Computed values

1. Al2SiO5 in C2/c: GGA-PBE ΔE (vs. P-1 phase) 83.21 meV per atom